Within r²SCAN, a Zn atom (bonded to 4 O at 1.87 to 2.25 Å) in amorphous Ga-Zn oxide (Ga:Zn = 1:2) (defect-free, quenched sample 7) (remark: such values missed their lab check; a learned potential made the glass) is found to have a quadrupole coupling C_Q of ⁶⁷Zn of 41.0 MHz and a field-gradient asymmetry η of 0.19.